DFT results

When interstitial O in amorphous In-Zn oxide (In:Zn = 1:1) (at a site where it rests at charge 0 as a peroxide ion, with O bonded to Zn at 1.96 Å, Zn at 2.09 Å, and O bonded to Zn at 2.06 Å, In at 2.13 Å) is calculated with HISS (remark: a learned potential made the glass; not checked against measurements, and a related check on crystals missed; a single hole may be bound too weakly; one site in one model), the (0/−1) thermodynamic transition level below the conduction band edge is 0.14 eV, the (−1/−2) thermodynamic transition level below the conduction band edge is 1.74 eV, the (0/−1) thermodynamic transition level above the valence band edge is 2.61 eV and the (−1/−2) thermodynamic transition level above the valence band edge is 1.01 eV. When the etch step *TiF + *O + HF(g) + HF(g) → *TiF-F + *O-H + HF(g) (HF splitting its H-F bond over TiF and O, with a second HF as the proton's relay) on anatase TiO2(001) after fluorination to 4.7 terminal F per nm² (periodic surface cell, 1.28 nm² in area) is calculated with HSE06-D3(BJ)//r2SCAN+rVV10 (remark: not checked against measurements; a higher saddle may lie on the way; the saddle covers only a later part of the step; the saddle covers only part of the step), the activation energy of the reverse reaction, measured from an intermediate is 0.80 eV. We ran r2SCAN+rVV10 on an unsupported 6-cation-layer Hf0.5Zr0.5O2 (001) slab cleaved from the monoclinic P21/c phase (Hf and Zr in alternate planes, 2×1 cell, bare, doped with 1 Si for Hf per 53 Å² cell, dopants in the second cation layer at the face with the lower vacuum level before doping) (remark: not checked against measurements) and found that its mean effective coordination number (ECoN) of Si is 4.0, its average bond length around silicon is 1.672 Å, its average Bader effective charge of Si is 3.20 e and its mean per-bond change in bond vector at large distances from the dopants is 0.06 Å. When the reaction Cu(CF2C(O)CHC(CF3)O)(hfac)* → Cu(CF2C(O)CHC(CF3)O)* + hfac* on Al/Cu-terminated η2-CuAl(001) (axes b < c < a) (hfac: hexafluoroacetylacetonate) is calculated with rev-vdW-DF2 (remark: this method puts whole depositions too far uphill), the reaction energy at infinite separation of the adsorbed species is -0.75 eV. We ran r2SCAN on r2SCAN+rVV10 geometries on the reaction Al-O + CH3OH → Al-OCH3 + H-O of one molecule with one Al-O bond in LaAlO3 glass (at a single typical bond 1.75 Å long, where the attacked aluminum has 4 Al–O bonds and the leaving oxygen has 2 O–Al and 2 O–La bonds, the reacting one at 85°, 121° and 126° to the others) (remark: not checked against measurements; a learned potential made the glass; other bonds change too; the search is unsure in glasses with a metal) and found that its ΔE(free molecule + empty glass → pre-reaction complex) is 2.81 eV. We ran PBEsol ΔSCF on r2SCAN+rVV10 geometries on a surface Zn atom (bonded to 3 O, and to O of the adsorbate; level with the adsorbate-free surface's top heavy atom; one of 2 alike) beside reacted hexafluoroacetylacetone (enol) (split into C5HF6O2 (on Zn) and H (on O)) on clean wz-ZnO(10-10) surface (adsorbate coverage of 0.75 per nm²) (remark: its lab check passed, but had no case like this; other products may be lower) and found that its zinc 2p3/2 core-electron binding energy shift (ΔCEBE) from the same level in the substrate is 0.21 eV. When the reaction Si-O + H2S → Si-SH + H-O of one molecule with one Si-O bond in Si28B6P4O75 glass (a borophosphosilicate with Si, B and P in the atomic proportions 14:3:2) (pre-reaction complex at a representative 1.62 Å Si–O bond, attacked Si coordinated by 4 O, leaving O by 2 Si at 136° to that bond) is calculated with r2SCAN+rVV10 (remark: the glass is a bond-switching model), the attacked-Si Bader charge is 3.26 e, the Bader charge of the leaving oxygen is -1.64 e, the net Bader charge on the reacting molecule's S is 0.06 e and the transferred-H Bader charge is -0.01 e. We ran rev-vdW-DF2 on HI* on I-precovered Ni-terminated δ-Ni2Si(100) (cell axes ordered b < a < c, 6.7 I per nm²) (slab area 1.05 × 10⁻¹⁴ cm² per cell) and found that its d(I_ads–Ni_surf), shortest is 2.56 Å and its I–H bond length in the adsorbate is 1.71 Å. When interstitial He in Mo3Al (Pm-3n) (most stable site, He taken from He gas) is calculated with r2SCAN+rVV10 on rescaled r2SCAN geometries (remark: not checked against measurements), the solution energy without ZPE correction is 5.08 eV and the E_sol incl. r2SCAN ZPE is 5.18 eV. When a C atom (bonded to 3 H and N; one of 6 alike) of intact adsorbed Al(NMe2)3 on HfO2 (amorphous, 6.7 surface OH per nm²) (adsorbate coverage of 0.84 per nm²) is calculated with HSE06 ΔSCF on r2SCAN+rVV10 geometries (remark: not checked against measurements; one small patch, and a learned potential made the glass; at best metastable, as a reacted form is lower), the C 1s XPS chemical shift from C bound to 3 H and one N in gas-phase Al[N(CH3)2]3 is -1.05 eV. We ran HSE on Zn on Al's site next to a vacancy of N in wurtzite AlN (P63mc) (net spin 0 μB at charge 0 and 1 μB at charge -1) and found that its offset ΔQ of the potential energy curve minima for charge states 0 and -1 is 1.86 amu^½ Å and its ΔR_max between charge states 0 and -1 is 0.15 Å. When a substitutional Hf impurity at the Si site adjacent to a substitutional Mg impurity at the Si site in β-silicon nitride (most stable configuration of each charge state) is calculated with r²SCAN (remark: the supercell may bias an open shell's anisotropy; not checked against measurements), the strain derivative of the defect formation energy, dE_f/dε, for biaxial tension in the (001) plane, q = -1, E_F at the VBM is -426 meV/%, the dE_f/dε for uniaxial stress ∥ [100] (ε > 0 in tension, q = -1, E_F = E_VBM, min. over orientations) is -274 meV/% and the max. dE_f/dε over orientations (uniaxial stress ∥ [100], tensile ε > 0, q = -1, E_F = E_VBM) is -10 meV/%. When a zero-bias MIM junction of FE Hf0.5Zr0.5O2(001) (Pca2_1) with Mo(110) on both sides (8 cation planes thick, ordered alloy, bcc Mo strained to fit the film, abrupt single-domain model, polarization counted from cubic fluorite, with 1/2 O removed and 1/2 F added for each outermost cation at its top interface) is calculated with r2SCAN+rVV10 (remark: not checked against measurements; such voltages were far off in lab checks, mostly with the wrong sign), the built-in bias from the top-minus-bottom electron barrier difference at zero electric displacement is 0.02 V. When a single Ru adatom on Ag(111) under 1.5% of biaxial tension is calculated with r2SCAN+rVV10 (remark: this method missed its lab check on metal adatoms), the adsorption energy relative to the free atom (negative = bound) is -2.697 eV. When an intact O2 molecule in the interstitial space of amorphous In–Ga–Zn oxide (In/Ga/Zn = 4/1/1) (mean over sites beside voids) is calculated with r²SCAN (remark: a learned potential made the glass; not checked against measurements; it may sooner change its charge at most sites; a lower hop is often missed; one hop doesn't show how mobile it is; the sites that gave a value needn't be typical), the lowest barrier for an elementary O2 migration step at charge 0 is 1.70 eV. We ran r2SCAN+rVV10 on the ligand transfer F* + Al(NMe2)3 → NMe2* + AlF(NMe2)2, which hands NMe2 to a top La atom (originally bonded to 9 F) on (0001) facet of LaF3 (periodic surface cell, 1.33 nm² in area) (remark: not checked against measurements) and found that its initial-state adsorption energy E_ads (negative values indicate binding) is -2.19 eV, its ΔE (separated reactants → separated products) is 0.64 eV, its E(adsorbed products) − E(separated reactants) is -0.34 eV and its ΔE_des of the gaseous product is 0.98 eV.